Computed values

EtOH adsorbed on bare GaAs(110), coverage 0.74 per nm², intact by r2SCAN+rVV10 → deformation energy of the surface 0.13 eV, deformation energy of the adsorbate 0.04 eV, interaction energy of the deformed adsorbate and surface -1.27 eV, nonlocal dispersion term of the adsorption energy -0.21 eV
MeCHO adsorbed on β-Si3N4(0001) with 6.0 F and 6.0 NH per nm², coverage 0.67 per nm², intact by r2SCAN+rVV10 → deformation energy of the surface 0.05 eV, deformation energy of the adsorbate 0.01 eV, interaction energy of the deformed adsorbate and surface -0.58 eV, nonlocal dispersion term of the adsorption energy -0.19 eV
GaN(101̄0) surface bearing one OH per topmost Ga and one H per topmost N plus adsorbed atomic oxygen, coverage 1.01 per nm² by r2SCAN+rVV10 (remark: a bond of the surface opens) → deformation energy of the surface 2.14 eV, interaction energy of the deformed adsorbate and surface -4.39 eV, nonlocal dispersion term of the adsorption energy -0.10 eV, zero-point energy change on adsorption 0.09 eV, highest harmonic wavenumber of the adsorbate 1043 cm-1
aniline adsorbed on amorphous SiO2 with 4.1 F per nm², coverage 0.69 per nm², intact by r2SCAN+rVV10 (remark: one small patch, and a learned potential made the glass; the surface is metastable, as it has a lower form) → deformation energy of the surface 0.03 eV, deformation energy of the adsorbate 0.01 eV, interaction energy of the deformed adsorbate and surface -0.74 eV, nonlocal dispersion term of the adsorption energy -0.49 eV
ZnMe2 adsorbed on hydroxylated wurtzite ZnO(10-10), with 3.0 terminal OH, 3.0 bridging OH and 3.0 H2O per nm², coverage 0.75 per nm², intact by r2SCAN+rVV10 → deformation energy of the surface 0.25 eV, deformation energy of the adsorbate 0.08 eV, interaction energy of the deformed adsorbate and surface -0.95 eV, nonlocal dispersion term of the adsorption energy -0.29 eV
AlMe2(OiPr) adsorbed on Ge(100)-(2×1), with one H on each dimer atom, coverage 0.78 per nm², intact by r2SCAN+rVV10 (remark: at best metastable, as a reacted form is lower in r2SCAN+rVV10) → deformation energy of the surface 0.03 eV, deformation energy of the adsorbate 0.06 eV, interaction energy of the deformed adsorbate and surface -0.71 eV, nonlocal dispersion term of the adsorption energy -0.39 eV
CpH adsorbed on Ru(0001), with a quarter layer of O in hcp hollows (2×2), coverage 0.99 per nm², intact by r2SCAN+rVV10 (remark: a bond of the surface opens) → deformation energy of the surface 1.39 eV, deformation energy of the adsorbate 2.53 eV, interaction energy of the deformed adsorbate and surface -5.41 eV, nonlocal dispersion term of the adsorption energy -0.63 eV
SF6 adsorbed on Si(111), with one CH3 on each top Si atom, coverage 0.87 per nm², intact by r2SCAN+rVV10 → deformation energy of the surface 0.00 eV, deformation energy of the adsorbate 0.00 eV, interaction energy of the deformed adsorbate and surface -0.19 eV, nonlocal dispersion term of the adsorption energy -0.14 eV
SiMe2(NMe2)2 adsorbed on amorphous Al2O3 with 7.2 OH per nm², coverage 0.90 per nm², intact by r2SCAN+rVV10 (remark: one small patch, and a learned potential made the glass; the surface is metastable, as it has a lower form) → deformation energy of the surface 1.01 eV, deformation energy of the adsorbate 0.66 eV, interaction energy of the deformed adsorbate and surface -3.07 eV, nonlocal dispersion term of the adsorption energy -0.67 eV
MgCp2 adsorbed on Si0.5Ge0.5(100)-(2×1), with one Cl on each dimer atom, coverage 0.82 per nm², intact by r2SCAN+rVV10 (remark: one random arrangement of the alloy; at best metastable, as a reacted form is lower in r2SCAN+rVV10) → deformation energy of the surface 0.00 eV, deformation energy of the adsorbate 0.00 eV, interaction energy of the deformed adsorbate and surface -0.49 eV, nonlocal dispersion term of the adsorption energy -0.35 eV
pyridine adsorbed on a free monolayer of WSe2, coverage 0.66 per nm², intact by r2SCAN+rVV10 → deformation energy of the surface 0.00 eV, deformation energy of the adsorbate 0.00 eV, interaction energy of the deformed adsorbate and surface -0.46 eV, nonlocal dispersion term of the adsorption energy -0.32 eV
NH₂ on a suspended single layer of WS₂, coverage 0.72 per nm², intact by r2SCAN+rVV10 → deformation energy of the surface 0.00 eV, deformation energy of the adsorbate 0.00 eV, interaction energy of the deformed adsorbate and surface -0.18 eV, nonlocal dispersion term of the adsorption energy -0.09 eV, zero-point energy change on adsorption 0.05 eV, highest harmonic wavenumber of the adsorbate 3447 cm-1